With r2SCAN meta-GGA, we obtain for La5As4S [I4/m] a net spin moment of 0.00 μ_B/atom. Calculations on Ti2TaTl [Fm-3m] with r2SCAN meta-GGA yield a rigidity modulus of 54 GPa and a modulus of elasticity of 142 GPa.